We ran r²SCAN on HSE06 geometries on Hf replacing La complexed with Sr replacing La in A-La2O3 (charge +1, spin 1/2, about C1 symmetry, nucleus: La with 7 O at 2.34 to 2.77 Å, 2.67 Å from the atom with the most spin) (remark: a lower, rearranged state exists; the isotropic part lacks core polarization) and found that its ¹³⁹La Fermi contact hyperfine coupling is -14.8 MHz and its anisotropic ¹³⁹La hyperfine coupling constant b (A∥ = a + 2b) is 1.47 MHz.
When La replacing Hf complexed with Ta replacing Hf in ferroelectric orthorhombic HfO2 (charge -3, spin 1/2, about C1 symmetry, nucleus: La with 8 O at 2.23 to 2.57 Å, part of the defect, 3.59 Å from the atom with the most spin) is calculated with DD-PBE0 on HSE06 geometries (remark: hardly checked against measurements for such a metal; the electron may be partly the host's own; the isotropic part lacks core polarization), the ¹³⁹La Fermi contact hyperfine coupling is 0.67 MHz and the anisotropic ¹³⁹La hyperfine coupling constant b (A∥ = a + 2b) is 0.58 MHz.
We ran HSE06 on La replacing Zr complexed with an O vacancy in m-ZrO2 (charge 0, spin 1/2, on the O site with 3 Zr at a mean 2.09 Å, about C1 symmetry, nucleus: La with 7 O at 2.24 to 3.13 Å, part of the defect, 3.38 Å from the atom with the most spin) (remark: hardly checked against measurements for such a metal; the isotropic part lacks core polarization) and found that its ¹³⁹La Fermi contact hyperfine coupling is 337 MHz and its anisotropic ¹³⁹La hyperfine coupling constant b (A∥ = a + 2b) is 39.0 MHz.